{"formula": "Co₅Pd₃", "sg": "Pm", "xc": "PBEsol", "shortest distance from Pd to its first shell of neighbours [Å]": 2.524, "longest distance from Pd to its first shell of neighbours [Å]": 2.795}
{"formula": "Pd₄Au₃Ag", "sg": "C2/m", "xc": "PBE", "shortest distance from Pd to its first shell of neighbours [Å]": 2.846, "longest distance from Pd to its first shell of neighbours [Å]": 2.882}
{"formula": "RuPdGe₂", "sg": "P2₁", "xc": "PBE", "shortest distance from Pd to its first shell of neighbours [Å]": 2.540, "longest distance from Pd to its first shell of neighbours [Å]": 3.081}
{"formula": "MnFe₂Pd₃Ni₆", "sg": "Pm", "xc": "PBEsol", "shortest distance from Pd to its first shell of neighbours [Å]": 2.500, "longest distance from Pd to its first shell of neighbours [Å]": 2.681}